Calculated properties

hydroxylated monoclinic HfO2(-111), with 2.3 terminal OH and 2.3 bridging OH per nm², band of the bend of OH bonded to two Hf (the higher in wavenumber of 2 such; 2 modes per cell) at the reacting site after the step O-H* + MoOCl4 → O-MoOCl3* + HCl, 1.3 nm² cell
functional: rev-vdW-DF2
remark: not checked against measurements; other bonds also changed, which the equation doesn't show; the product may have lower forms
IR intensity per cell with the field normal to the surface: 5.6 km/mol